DFT results

Task: estimate the DFT (r2SCAN) result for MnPt2 in Cmcm.
Answer: mean Bader basin volume (Mn) 10.0 Å³ and mean Bader basin volume (Pt) 17.4 Å³

Task: estimate the r2SCAN+rVV10 result for C28H26N4O10S2 in P-1.
Answer: mean Bader basin volume (C) 9.0 Å³, mean Bader basin volume (H) 4.7 Å³, mean Bader basin volume (O) 17.7 Å³, mean Bader basin volume (N) 13.4 Å³ and mean Bader basin volume (S) 24.4 Å³

Task: estimate the r2SCAN+rVV10 result for MoO2F2 (molybdenum dioxydifluoride) in Cmcm.
Answer: mean Bader basin volume (Mo) 8.8 Å³, mean Bader basin volume (O) 13.8 Å³ and mean Bader basin volume (F) 13.4 Å³

Task: estimate the r2SCAN+rVV10 result for HgGe2Br4 in Cm.
Answer: mean Bader basin volume (Hg) 28.5 Å³, mean Bader basin volume (Ge) 23.3 Å³ and mean Bader basin volume (Br) 36.3 Å³

Q: What does DFT (r2SCAN) give for Ti3NbAl3 in P6_3/m?
A: The mean Bader basin volume (Ti) is 13.8 Å³, the mean Bader basin volume (Nb) is 21.3 Å³ and the mean Bader basin volume (Al) is 17.2 Å³.

Task: estimate the r2SCAN+U result for Sm2MnTiO6 in P21/c.
Answer: mean Bader basin volume (Sm) 14.9 Å³, mean Bader basin volume (Mn) 9.2 Å³, mean Bader basin volume (Ti) 6.7 Å³ and mean Bader basin volume (O) 12.7 Å³

Task: estimate the r2SCAN+U result for Na3Cr(CO3)(PO4) in P21/m.
Answer: mean Bader basin volume (Na) 8.5 Å³, mean Bader basin volume (Cr) 10.9 Å³, mean Bader basin volume (C) 3.5 Å³, mean Bader basin volume (P) 2.8 Å³ and mean Bader basin volume (O) 15.9 Å³

Q: What does DFT (r2SCAN) give for Pd12Sn3Ge in P4/mmm?
A: The mean Bader basin volume (Pd) is 15.9 Å³, the mean Bader basin volume (Sn) is 15.4 Å³ and the mean Bader basin volume (Ge) is 13.8 Å³.